| formula | space group | system | method | remark | result | measured |
|---|---|---|---|---|---|---|
| orthorhombic tridymite (SiO2) | C2221 | (110) surface, 4.4 Å film | HSE06@PBE | - | ionization energy 9.71 eV | SiO2 (amorphous): ionisation energy 9.4 eV |
| CrTiHfN3 | Imm2 | - | optB88-vdW | - | density of states within about 0.2 eV of the Fermi level 0.354 states/eV per atom; spin polarisation near the Fermi level -21.61 %; largest spin moment on one atom 2.272 μB | - |
| HfTi3O8 | C2/m | substitutional Ga impurity at the Ti site (site 2 of 2), x_Ga = 16.7% | LDA | - | calculated widest gap near the Fermi level 1.889 eV; calculated gap between filled and empty levels 0.000 eV | - |
| aluminum niobate(010) surface | Cmmm | 9.7 Å thick film | LDA | - | electron affinity 5.93 eV | - |
| silver chloride | R-3m | substitutional O impurity at the Cl site, +2.4% (111) epitaxial strain, dopant fraction 1/16 | r²SCAN | doubtful: it includes the strain energy of another functional's geometry | substitution energy 1.88 eV | - |
| In2AlPAs2(010) surface | Imm2 | 18.7 Å thick film | HSE06@PBE | - | calculated band gap 1.53 eV | - |
| PdAu4(001) surface | C2/m | 18.0 Å thick film | GGA-PBE | - | density of states within about 0.2 eV of the Fermi level 0.343 states/eV per atom | - |
| zinc oxide | P4_2/mnm | neutral H in an interstitial position, supercell size: 32 atoms | GGA-PBEsol | - | largest shift of a host atom 1.001 Å | - |
| RhCo | P-6m2 | - | GGA-PBE | doubtful | density of states within about 0.2 eV of the Fermi level 1.026 states/eV per atom | - |
| InGa2As3(100) surface | Imm2 | 8.1 Å thick film | RPBE | - | ionization energy 4.82 eV | - |
| LiMg2Mn3O8 | R3m | - | GGA-PBE | - | net moment 0.57 μB/atom | - |
| CrGeTe2 | Pnnm | (100) surface, 10.2 Å film | LDA | - | work function 4.65 eV | - |